Computed values

Fe2Co(10-10) surface [P-3m1], 3.4 Å thick film; PBEsol; DOS within ~0.2 eV of EF: 0.810 states/eV per atom; electron spin polarization in an energy window around EF: -59.89 %; highest spin moment of any atom: 2.865 μB
Zr3IrGa5(10-10) surface [P-62m], 23.0 Å thick film; r2SCAN; DOS within ~0.2 eV of EF: 0.338 states/eV per atom